| formula | case | functional | remark | result |
|---|---|---|---|---|
| wurtzite AlN doped with 25% In on the cation sites | stress-free, one quasi-random Al36In12N48 cell, single domain | r²SCAN+rVV10 | not checked against measurements | piezoelectric coefficient e33 1.36 C m⁻²; piezoelectric coefficient e31 -0.60 C m⁻²; piezoelectric coefficient e15 -0.37 C m⁻²; e31,f -1.02 C m⁻² |
| orthorhombic Pca2₁ ZrO2 | (011) film at +2% biaxial strain, single domain, axis 1 the long one and 3 along the polarization as counted from fluorite | PBEsol | not checked against measurements | piezoelectric coefficient e33 -1.75 C m⁻²; piezoelectric coefficient e31 -2.73 C m⁻²; piezoelectric coefficient e32 -2.21 C m⁻²; piezoelectric coefficient e15 -0.52 C m⁻²; piezoelectric coefficient e24 0.71 C m⁻² |
| La-doped polar orthorhombic (Pca2_1) Hf0.5Zr0.5O2 with La on 6.25% of cation sites, compensating vacancies on 1.56% and uncompensated vacancies on 3.12% of the O sites | stress-free, one quasi-random Hf15Zr15La2O61 cell, single domain, axis 1 the long one and 3 along the polarization as counted from fluorite | PBEsol | not checked against measurements; the gap is narrow, which makes responses unsure | piezoelectric coefficient e33 -1.62 C m⁻²; piezoelectric coefficient e31 -1.31 C m⁻²; piezoelectric coefficient e32 -1.56 C m⁻²; piezoelectric coefficient e15 -0.27 C m⁻²; piezoelectric coefficient e24 0.60 C m⁻² |
| lanthanum- and scandium-doped Pca2_1 HfO2 with the two dopants on 3.12% and 3.12% of the cation sites respectively and 1.56% of the O sites vacant for charge compensation | stress-free, one quasi-random Hf30LaScO63 cell, single domain, axis 1 the long one and 3 along the polarization as counted from fluorite | r2SCAN | not checked against measurements | piezoelectric coefficient e33 -1.31 C m⁻²; piezoelectric coefficient e31 -1.73 C m⁻²; piezoelectric coefficient e32 -1.58 C m⁻²; piezoelectric coefficient e15 -0.30 C m⁻²; piezoelectric coefficient e24 0.54 C m⁻² |
| vacancy-compensated Ba-doped Pca2₁ Hf0.75Zr0.25O2, Ba on 3.12% of cation sites and vacancies on 1.56% of O sites | stress-free, one quasi-random Hf23Zr8BaO63 cell, single domain, axis 1 the long one and 3 along the polarization as counted from fluorite | PBEsol | not checked against measurements | piezoelectric coefficient e33 -1.41 C m⁻²; piezoelectric coefficient e31 -1.53 C m⁻²; piezoelectric coefficient e32 -1.65 C m⁻²; piezoelectric coefficient e15 -0.25 C m⁻²; piezoelectric coefficient e24 0.61 C m⁻² |
| polar orthorhombic (Pca21) Hf0.5Zr0.5O2 with La on 3.12% of the cation sites and Ta on 3.12% of the cation sites | stress-free, one quasi-random Hf15Zr15LaTaO64 cell, single domain, axis 1 the long one and 3 along the polarization as counted from fluorite | LDA | not checked against measurements | piezoelectric coefficient e33 -1.74 C m⁻²; piezoelectric coefficient e31 -1.40 C m⁻²; piezoelectric coefficient e32 -1.53 C m⁻²; piezoelectric coefficient e15 -0.18 C m⁻²; piezoelectric coefficient e24 0.77 C m⁻² |
| Sr and Si co-doped wurtzite AlN (4.17% and 4.17% of cation sites, respectively) | stress-free, one quasi-random Al44Sr2Si2N48 cell, single domain | LDA | not checked against measurements | piezoelectric coefficient e33 1.63 C m⁻²; piezoelectric coefficient e31 -0.57 C m⁻²; piezoelectric coefficient e15 -0.42 C m⁻²; e31,f -1.09 C m⁻² |
| vacancy-compensated Mg-doped Pca2₁ Hf0.5Zr0.5O2, Mg on 6.25% of cation sites and vacancies on 3.12% of O sites | (001) film at +2% biaxial strain, one quasi-random Hf15Zr15Mg2O62 cell, single domain, axis 1 the long one and 3 along the polarization as counted from fluorite | PBEsol | not checked against measurements | piezoelectric coefficient e33 -1.38 C m⁻²; piezoelectric coefficient e31 -1.94 C m⁻²; piezoelectric coefficient e32 -1.41 C m⁻²; piezoelectric coefficient e15 -0.28 C m⁻²; piezoelectric coefficient e24 0.56 C m⁻² |
| wurtzite GaN doped with 45.8% Sc on the cation sites | stress-free, one quasi-random Ga26Sc22N48 cell, single domain | HSE06 | not checked against measurements | piezoelectric coefficient e33 2.07 C m⁻²; piezoelectric coefficient e31 -0.55 C m⁻²; piezoelectric coefficient e15 -0.20 C m⁻²; e31,f -1.92 C m⁻² |
| B and Gd co-doped wurtzite AlN (16.7% and 16.7% of cation sites, respectively) | stress-free, one quasi-random Al32B8Gd8N48 cell, single domain | r²SCAN+rVV10 | not checked against measurements | piezoelectric coefficient e33 1.61 C m⁻²; piezoelectric coefficient e31 -0.45 C m⁻²; piezoelectric coefficient e15 -0.40 C m⁻²; e31,f -1.09 C m⁻² |
| cation-deficient wurtzite Zn0.67Mg0.33O with 2.08% of cation sites vacant to compensate Ge on 2.08% of cation sites | stress-free, one quasi-random Zn30Mg16GeO48 cell, single domain | PBEsol | not checked against measurements | piezoelectric coefficient e33 1.33 C m⁻²; piezoelectric coefficient e31 -0.57 C m⁻²; piezoelectric coefficient e15 -0.44 C m⁻²; e31,f -1.32 C m⁻² |
| wurtzite AlN doped with 16.7% Lu on the cation sites | stress-free, one quasi-random Al40Lu8N48 cell, single domain | PBEsol | not checked against measurements | piezoelectric coefficient e33 1.93 C m⁻²; piezoelectric coefficient e31 -0.72 C m⁻²; piezoelectric coefficient e15 -0.33 C m⁻²; e31,f -1.59 C m⁻² |